Calculated properties

Within PET-OMAD-S (machine-learned potential), a neutral As-on-Ca antisite (As(Ca)) in orthorhombic CaScAsO (No. 51) (supercell size: 32 atoms, reference: pure elements) is found to have an energy of formation of 4.77 eV. A neutral Sr monovacancy (V(Sr)) in tetragonal Ba₂SrNBi (No. 123) (supercell size: 30 atoms, reference: pure elements) was studied in PBEsol (remark: doubtful), where its energy of formation equals 2.20 eV. Within r2SCAN, the (11-20) surface of Y4PdCu2Zn (R-3m) (12.2 Å film) is found to have a calculated band-gap energy of 0.00 eV. A neutral Pb-on-Zn antisite (Pb(Zn)) in monoclinic Pb₃Zn₂S₅ (No. 12) (simulation box of 30 atoms) was studied in PBEsol, where its calculated largest spacing between adjacent energy levels near the Fermi level equals 0.969 eV and its calculated gap between the highest occupied and lowest unoccupied levels equals 0.969 eV. Substitutional Co on the Al site (Co(Al)) in monoclinic Mg₃GaAlN₄ (No. 9) (1 of 4 replaced) was studied in r2SCAN, where its total spin moment per cell equals 4 Bohr magnetons and its max. atomic spin moment ms equals 2.594 Bohr magnetons. Within r2SCAN, a neutral Pt monovacancy (V(Pt)) (site 2 of 7) in orthorhombic Co₃Pt₁₃ (No. 38) (simulation box of 32 atoms) is found to have a mean outward displacement of first-shell atoms from the defect site of -0.064 Å and a largest host-atom relaxation distance of 0.140 Å. tetragonal Zr₄CoNi₃Ge₄ (No. 121) was studied in PBEsol, where its N(E) within ~0.4 eV of EF equals 0.688 states/eV per atom and its energy of mixing ΔE_mix (reference states: ZrCoGe and ZrNiGe, both in space group P4/nmm) equals 4.631 meV atom⁻¹. A (101)-oriented surface of tetragonal KGaPo₂ (No. 140) (film 5.5 angstroms in thickness) was studied in r2SCAN, where its electron affinity (EA) equals 2.76 eV.